Formula & Space group & System & Method & Remark & Workfunction [eV] & lab value \\
\hline
(10$\bar{1}$0)-oriented L11 CuNi surface & R$\bar{3}$m & 5.7 Å film & DFT (PBEsol) & - & 4.90 & - \\
ordered TaTe$_{1.5}$S$_{0.5}$ & - & free-standing 2D crystal & HSE06 hybrid DFT & doubtful: this k-mesh is coarse for a metal & 5.21 & - \\
In & - & thin (001)-oriented layer, about 13 Å thick, with Mo for the outermost In & DFT (PBE) & - & 4.22 & - \\
hcp Cu & P63/mmc & (0001) surface, 10.6 Å film & revPBE & - & 4.63 & Cu (Fm-3m): work function = 4.48 eV (clean surface) \\
Te$_2$Zr & P$\bar{3}$m1 & free-standing 2D crystal, 1 layer & WC & - & 4.92 & - \\
(010)-oriented CoMn$_2$NiP$_2$ surface & P2$_1$/m & 6.8 Å film & revPBE & - & 4.25 & - \\
GaBi & P4/nmm & (100) surface, 9.3 Å film & DFT (PBE) & - & 4.03 & - \\
(111)-oriented PdRu$_3$ surface & Pm$\bar{3}$m & 8.7 Å film & r2SCAN+rVV10 & - & 5.12 & - \\
Ir2P & Fm-3m & (111) surface, 9.7 Å film & RPBE & - & 4.15 & - \\
(11$\bar{2}$0)-oriented NbP surface & P$\bar{6}$m2 & 11.6 Å film & DFT-LDA & - & 4.33 & - \\
fluorite-type PtAl2 & Fm-3m & (111) surface, 6.8 Å film & DFT (PBEsol) & - & 4.12 & - \\
(001)-oriented HfO$_4$V surface & P2$_1$ & 14.9 Å film & DFT (PBEsol) & - & 2.75 & - \\
(110)-oriented beta-AlCo surface & - & 10.0 Å film & DFT (PBEsol) & - & 4.96 & - \\
(010)-oriented P$_2$Zr surface & Pnma & 7.0 Å film & DFT (PBE) & - & 4.39 & - \\
Ni2AsSb & P-6m2 & (11-20) surface, 9.4 Å film & r2SCAN meta-GGA & - & 4.81 & - \\
(110)-oriented ordered Hf$_{0.5}$Zr$_{0.5}$C surface & P4/mmm & 4.6 Å film & DFT (PBEsol) & - & 3.11 & - \\
HfSeTe & P3m1 & free-standing 2D crystal, 2 layers & r2SCAN meta-GGA & - & 4.79 & - \\
Ca2GaSn & Amm2 & (010) surface, 4.5 Å film & DFT (PBE) & - & 2.12 & - \\
BiO$_6$PbTi$_2$ & R3 & free-standing 2D crystal, 1 layer & DFT (PBE) & doubtful & 2.04 & - \\
(0001)-oriented Mo$_2$W surface & P$\bar{3}$m1 & 10.9 Å film & DFT-LDA & - & 4.29 & - \\
PdPtSn8 & C222 & (100) surface, 12.9 Å film & DFT (PBEsol) & - & 4.26 & - \\
HfTiGeSi3 & C2 & (100) surface, 6.5 Å film & r2SCAN meta-GGA & - & 4.17 & - \\
(100)-oriented CNTi$_4$ surface & I$\bar{4}$m2 & 4.2 Å film & DFT (PBEsol) & - & 3.61 & - \\
CoPtSi4 & P4/mmm & (101) surface, 6.4 Å film & DFT (PBEsol) & - & 4.87 & - \\
AuCuSn2 & P-3m1 & (11-20) surface, 6.3 Å film & DFT (PBEsol) & - & 4.45 & - \\
(100)-oriented Ge$_2$HfPt surface & Pmn2$_1$ & 7.6 Å film & PW91 & - & 4.39 & - \\
PtNiGeSi & Pmc21 & (010) surface, 5.9 Å film & DFT-LDA & - & 4.82 & - \\
(11$\bar{2}$0)-oriented C$_2$NbZr surface & R$\bar{3}$m & 9.7 Å film & DFT (PBE) & - & 3.47 & - \\
W4Mo & C2/m & (100) surface, 19.3 Å film & DFT (PBEsol) & - & 4.41 & - \\
(001)-oriented NiPd surface & C2/m & 13.0 Å film & DFT (PBEsol) & - & 5.05 & - \\
(110)-oriented CuFe$_2$Ni surface & P4/mmm & 5.4 Å film & DFT (PBE) & - & 4.51 & - \\
(100)-oriented AgAu$_2$CuSn$_2$ surface & Immm & 4.0 Å film & DFT (PBE) & - & 4.09 & - \\